Q: What does HSE06 hybrid DFT give for Au(i) in elemental silicon-I (charge 0, spin 1/2, about Td symmetry, nucleus: Si with 4 Si at 2.36 Å, 7.08 Å from the atom with the most spin, mean of 4 alike) (remark: this charge is never the stable one; probably depends on the cell's size; rough, as it's sensitive to the k-mesh; the isotropic part lacks core polarization)?
A: The ²⁹Si principal hyperfine coupling constant (smallest in magnitude) is -4.64 MHz, the intermediate-magnitude principal value of the ²⁹Si hyperfine tensor is -4.64 MHz and the ²⁹Si HF tensor principal value Aii (largest in magnitude) is -4.70 MHz.